Computed values

With PBE0-D3(BJ) on r2SCAN+rVV10 geometries, we obtain for the reaction Zn-O + HF → Zn-F + H-O of one molecule with one Zn-O bond in amorphous InGaZnO4 (at one 2 Å bond picked for a low transition state, with the attacked Zn bonded to 4 O, and the leaving O to 1 Ga, 2 Zn and 1 In at angles of 111°, 120° and 122° to the bond) (remark: the same calculation in r2SCAN+rVV10 missed its lab check on reaction energies; a learned potential made the glass; other bonds change too; the search is unsure in glasses with a metal; the molecule falls apart with no barrier) a reaction energy relative to the gas-phase molecule and the pristine glass (negative = exothermic) of -0.31 eV.
Calculations on a surface O atom (bonded to 3 Al, and to Mo of the adsorbate; 0.1 Å below the adsorbate-free surface's top heavy atom; one of 2 alike) beside the adsorbed product of the step MoCl5 → MoCl4* + Cl* on clean α-Al2O3(0001) surface (surface coverage 0.73 nm⁻²) with r2SCAN ΔSCF on r2SCAN+rVV10 geometries (remark: its lab check passed, but had no case like this; the product may have lower forms) yield an O 1s binding energy (referenced to the vacuum level of the adsorbate-free surface, calibrated to one measured line) of 536.01 eV, a XPS chemical shift of O 1s from the substrate component of 0.67 eV, an initial-state contribution to the O 1s core-level shift relative to the substrate peak of 1.06 eV and a screening component of the substrate-referenced oxygen 1s binding-energy shift of -0.39 eV.
With PBEsol (partly with r2SCAN force constants) + T-matrix and Boltzmann transport, we obtain for B on Zn's site in zinc-blende ZnSe (F-43m) (charge +1, no free-carrier scattering) (remark: the same calculation in r2SCAN missed its lab check on dopants that give free carriers; the defect's scattering is probably a little low) a lattice thermal conductivity at 300 K for a defect concentration of 1 × 10¹⁷ cm⁻³ of 18.1 W/(m·K), a phonon heat conductivity for 1 × 10¹⁸ defects per cubic centimetre at 300 K of 18.1 W/(m·K), a lattice thermal conductivity at 300 K for a defect concentration of 1 × 10¹⁹ cm⁻³ of 17.6 W/(m·K), a kph (300 K, defect conc. 1e20 cm⁻³) of 14.7 W/(m·K) and a κph (T = 300 K, n_def = 1 × 10²¹ cm⁻³) of 8.16 W/(m·K).
With B3LYP-D4/C-PCM, we obtain for water-solvated Si(OH)3-SnH3 (prior to attack on the bond marked by the dash) a Si–Sn_LG distance (LG: leaving group) of 2.579 Å.
With DFT-r2SCAN, we obtain for vacancy-mediated silicon diffusion in cubic ruthenium aluminide (Pm-3m) (substitutional on the Al site, paired with V_Al) (remark: not checked against measurements; a structure wasn't relaxed in its final electronic state; the vacancy wasn't relaxed in its final electronic state) a solute–vacancy binding energy (positive = attractive) of 0.01 eV.
With scalar-relativistic MP2, we obtain for an isolated neutral Nb–La atom pair (most stable electronic state found, E = 0 for the dissociated atoms) (remark: not checked against measurements) an interaction energy at a separation of 0.35 Å of 8716.6 eV, an interaction energy at a separation of 0.4 Å of 5996.4 eV, an interaction energy at a separation of 0.45 Å of 4314.1 eV, an interaction energy at a separation of 0.5 Å of 3195.4 eV, an interaction energy at a separation of 0.6 Å of 1820.2 eV and an interaction energy at a separation of 0.7 Å of 1050.5 eV.
Calculations on an O atom (bonded to 4 Zn; 3.53 Å from the defect) at an O vacancy holding two H (charge +2; as one H on metal and a hydroxyl; the missing O was bonded to 1 In and 3 Zn; nearest metals Zn at 1.9 Å, Zn at 1.9 Å, In at 2.4 Å, Zn at 2.5 Å and Zn at 3.0 Å) in a-InZnO (In:Zn = 1:3) with DFT-r2SCAN (remark: not checked against measurements; a learned potential made the glass; without the cell's charged background, about 0.2 eV higher per unit of positive charge; with the core hole its sign may differ) yield an O 1s BE shift (initial state only) vs. mean O BE of the defect-free film of -0.10 eV and an initial-state chemical shift of the O 1s XPS binding energy from the same atom's defect-free value of 0.26 eV.
With PBE0-D3(BJ)//ωB97X-D3(BJ), we obtain for the reaction SbOF(g) → SbF(g) + O(g) (remark: not checked against measurements) a D_0 of 4.50 eV.
With ωB97M-V//ωB97X-D3(BJ), we obtain for the gas-phase dissociation TiF4(NMe3) → TiF4 + NMe3 (remark: not checked against measurements) a D_0 of 0.96 eV.
Calculations on the reaction Rh(cod)(Cp)* → Rh(cyclo[CCH2CH2CHCHCH2CH2CH])(Cp)* + H* on Rh(211) (cod: 1,5-cyclooctadiene) with RPBE//rev-vdW-DF2 (remark: the reactant is unbound in this method, so this means little) yield a reaction barrier measured from the adsorbed reactant of 0.36 eV.
Calculations on the gas-phase reaction cyclo[CH2CH2CH2CH2CH2CH2CH2CH2] → cyclo[CH2CH2CH2CH2CH2CH2CHCH] + H2 with ωB97M-V//PBE0-D3(BJ) (remark: this method missed its lab check on main-group barriers) yield an activation enthalpy at 298 K (one step) of 480.5 kJ/mol.
With scalar-relativistic Hartree-Fock, we obtain for an isolated pair of neutral Y and Sn atoms (lowest electronic state found, relative to the separate atoms) (remark: not checked against measurements) an interaction energy at a separation of 2.2 Å of 2.758 eV, an interaction energy at a separation of 2.4 Å of 0.506 eV and an interaction energy at a separation of 2.6 Å of -0.741 eV.